DFT results

With RPBE//rev-vdW-DF2, we obtain for Si₂H₆(ads) → SiH₃SiH₂(ads) + H(ads) on Rh(111) at a Cl precoverage of 4.0 nm⁻² (1.01 nm² of surface per periodic cell) (remark: a bond is so stretched that an adsorbate may be little more than its pieces; an adsorbed state may be short-lived; the saddle is mainly another motion than the bond's breaking) an E_a,rev (from separately adsorbed products) of 2.67 eV.
Calculations on an isolated 1.83 nm thick (111) slab of W (Im3̄m, no. 229) (20-monolayer film, J ∥ [101̄], 300 K) with RPBE on rescaled r2SCAN geometries (remark: not checked against measurements) yield a ballistic conductance divided by width (G_b/W) of 9.40 G₀/nm, a Sharvin conductance per unit area of 0.394 ×10¹⁵ S/m², a ballistic conductance per area normalized to the bulk value of 0.481 and a conductivity relative to bulk at the same constant relaxation time of 0.231.
With ωB97M-V/SMD//B3LYP-D4 with 12 explicit outer waters, we obtain for aqueous [Fe(C3H3NS)(H2O)5]³⁺ (octahedral, sextet, ligand bound by 1 ring N; ligand, in any protonation state: thiazole) a total IAO charge of the explicit outer hydration shell of 0.87 e.
Calculations on CoCl* + H* -> Co* + HCl* on CoSi₂(110) (Co/Si termination) with optB88-vdW//rev-vdW-DF2 (remark: the same calculation in rev-vdW-DF2 missed its lab check) yield an E_TS − E_IS, with the reactants adsorbed separately as the initial state of 0.71 eV.